Calculated properties

Q: What does r²SCAN give for orthorhombic ScNi5P2 (Immm, orthorhombic)?
A: The minimum nickel–phosphorus bond distance d_min is 2.14 angstrom and the minimum scandium–phosphorus bond distance d_min is 2.75 angstrom.